{"compound": "CaHf3C2N2", "space_group": "P6_3/mmc", "method": "Meep, on r2SCAN", "extinction ratio of the wire-grid polarizer at 193 nm [dB]": 35.1, "transmittance of the wire-grid polarizer at 193 nm [%]": 25}
{"compound": "KTaSb2O6", "space_group": "Pmm2", "method": "Meep, on r2SCAN with the gap of HSE06", "extinction ratio of the wire-grid polarizer at 193 nm [dB]": 41.1, "transmittance of the wire-grid polarizer at 193 nm [%]": 26}
{"compound": "Ta3O6N", "space_group": "Cm", "method": "Meep, on r2SCAN with the gap of HSE06", "extinction ratio of the wire-grid polarizer at 193 nm [dB]": 34.7, "transmittance of the wire-grid polarizer at 193 nm [%]": 25}
{"compound": "Ga2TeSeCl2", "space_group": "P21", "system": "gap: HSE06, wavelength: 193, period: 100, width: 30, height: 150", "method": "Meep, on r2SCAN with the gap of HSE06", "extinction ratio of the wire-grid polarizer at 193 nm [dB]": 32.4, "transmittance of the wire-grid polarizer at 193 nm [%]": 26}